Simulation summary

[DFT-r2SCAN] calcium yttrium aluminate (CaYAlO4) [I4mm]: crystallographic density Dx = 4.68 g/cc, formation energy with respect to competing phases = 16 meV per atom, E_coh per atom = 6.52 eV per atom
[RPBE] palladium monoselenide (PdSe) [P4_2/m], (210) surface plane: C adsorption energy (RPBE) = 3.455 eV
[DFT-r2SCAN] ScHfN [P3m1] (remark: the magnetic order is undecided): largest site-resolved magnetic moment = 0.11 Bohr magnetons, saturation magnetization = 0.08 T, magnitude of the spin polarisation P at the Fermi energy = 56 %
[DFT-r2SCAN] TiTa3B4 [Pmm2]: degree of elongation of the equilibrium particle shape = 1.07, ECS flatness = 1.04, area fraction of the dominant facet family in the Wulff shape = 37 %, weighted surface energy of the Wulff shape = 3.50 J/m², 5 nm particle formation energy = -0.602 eV per atom, ECS sphericity = 0.95